With DFT (PBEsol), we obtain for a (112̄0)-oriented surface of Tl₃AsSe₃ in #160 (9.7 Å thick film) a surface energy per unit area of 0.26 J/m².